V_O + 2 F near the a-HfO2/a-In3GaZn2O8 interface, 0.0 Å into the amorphous HfO2 from interface 2
functional: HISS
remark: one site in one model; the same calculation in HSE06 missed its lab check
Fermi level above the amorphous In3GaZn2O8 VBM at which charge states +2 and 0 have equal formation energy: 1.00 eV

Al on In's site with added H near the interface of amorphous Al2O3 on amorphous In3GaZn2O8, 2.3 Å into the amorphous In3GaZn2O8 from interface 1
functional: DFT-r2SCAN
remark: one site in one model; one charge is only metastable; the same calculation in HSE06 missed its lab check
Fermi level above the amorphous In3GaZn2O8 VBM at which charge states +1 and 0 have equal formation energy: 4.83 eV
Fermi level above the amorphous In3GaZn2O8 VBM at which charge states +1 and -1 have equal formation energy: 2.22 eV